| Formula | System | Theory | Transition-state Bader charge of the reacting Mo atom [e] | Transition-state Bader charge of the reacting Cl atom [e] |
|---|---|---|---|---|
| bare Mo(110) | reaction MoCl3* → MoCl2* + Cl* (further dissociation; following MoCl5 → MoCl4* + Cl* and then MoCl4* → MoCl3* + Cl*; the grafted Mo is bonded to three Mo of the surface), 1.12 nm² cell | r2SCAN+rVV10 | 0.56 | -0.65 |